{"compound": "gaseous MoF5(NiPr2)⁻", "system": "doublet, anion of: (diisopropylamido)pentafluoromolybdenum", "method": "ωB97X-D3(BJ)", "q_Hirshfeld(Mo) [e]": 0.85, "minimum Hirshfeld charge on a single F atom [e]": -0.38, "most positive fluorine Hirshfeld atomic charge [e]": -0.29, "Hirshfeld partial charge on the N(CH(CH₃)₂)₂ ligand [e]": -0.29, "Hirshfeld atomic spin population of molybdenum": 0.84, "lowest Hirshfeld spin population among the fluorine atoms": 0.02}